Calculated properties

IrPt₃Si₄ (iridium platinum silicide) [Pm], (011) surface, outermost layer 2 Si, subsurface IrPt
functional: r2SCAN
work function: 4.92 eV

Sc₂RuInC (scandium ruthenium indium carbide) [P4/mmm], (001) surface, outermost layer Sc₂C, subsurface RuIn
functional: r2SCAN
work function: 3.74 eV

TmCuSi (thulium copper silicide) [P6₃/mmc], (101̄2) surface, outermost layer CuSi, subsurface 2 Tm
functional: r2SCAN
work function: 3.33 eV

Fe₂Co₁₃ intermetallic [P1̄], (1̄13) surface, outermost layer Fe₂Co₁₃, subsurface Fe₂Co₁₃
functional: r2SCAN
work function: 5.05 eV

PdPtZn intermetallic [Pm], (100) surface, outermost layer Pd, subsurface Zn and Pd
functional: r2SCAN
work function: 4.63 eV

Pd4Si [Cmmm], (001) surface, ending in half a plane of Pd over Pd2Si
functional: r2SCAN
work function: 4.43 eV

Pr2Pd2In [P4/mbm], (201) surface, ending in Pd over Pr
functional: r2SCAN
work function: 3.30 eV

YAlSi (yttrium aluminum silicide) [Cmcm], (001) surface, outermost layer Al, subsurface YSi
functional: r2SCAN
work function: 4.32 eV